First-principles data

aqueous reaction in which ethaneperoxoic acid oxidizes GeH<sub>3</sub>-H at its Ge–H bond, microsolvated by 3 additional waters, 1 mol/L etchant, concerted oxidation; ωB97M-V/SMD//B3LYP-D4 (remark: this method missed its lab check; the change with temperature is unreliable; B3LYP-D4 and ωB97M-V disagree, so the saddle may be misplaced; probably too high, as this functional overestimates saddles with a long O-O bond; ωB97M-V's barriers for Ge and SiGe are far above those from measured etch rates); Gibbs energy barrier at 80 °C (largest rise from the reactants or any minimum reached first): 143.2 kJ/mol; log10 of the Eyring rate per bond in s⁻¹ (80 °C, 1 mol/L of etchant): -8.3
O-covered Ir(111) (0.25 ML, fcc sites, 2×2), C atom (bonded to O and 2 C) of intact adsorbed acetylacetone (enol), areal coverage of 0.98 per square nanometer; PBEsol ΔSCF on r2SCAN+rVV10 geometries (remark: its lab check passed, but had no case like this; a bond of the surface opens); core-level C 1s binding energy (from the Fermi level, calibrated to one measured line): 285.71 eV
CH<sub>3</sub>C(N)NC(CH<sub>2</sub>)CH<sub>2</sub> on Cu(111); optB88-vdW//rev-vdW-DF2 (remark: the same calculation in rev-vdW-DF2 missed its lab check); formation energy (against CH4(g), NH3(g) and H2(g)): 6.39 eV
dried amorphous SiO2, with strained, exposed Si and 1.4 free OH per nm², O atom (in C5H9O2; bonded to C, and to Si of the surface) of reacted tBuCOOH (split into C5H9O2 (on Si) and H (on O)), coverage 0.69 per nm²; PBEsol ΔSCF on r2SCAN+rVV10 geometries (remark: not checked against measurements; one small patch, and a learned potential made the glass; the surface is metastable, as it has a lower form; other products may be lower); core-level O 1s binding-energy shift (relative to O bonded to C in gaseous tBuCOOH): 1.12 eV